DFT results

Compound; Symmetry; Functional; ρ [g/cm3]; E_hull (compound itself excluded from the hull) [meV atom⁻¹]; Energy of cohesion [eV atom⁻¹]; Density of states at the Fermi energy [per eV per atom]
orthorhombic FeUSi; Pnma; r2SCAN; 10.77; -2; 5.29; 0.74
tetragonal BeIr5Mg2B2; P4/mbm; r2SCAN; 14.15; -40; 6.08; 0.35
rhombohedral Ir2Cs3O8; R-3m; r2SCAN; 5.46; 79; 4.09; 0.59
tetragonal Au2Cu3; I4/mmm; r2SCAN; 13.94; 24; 3.71; 0.29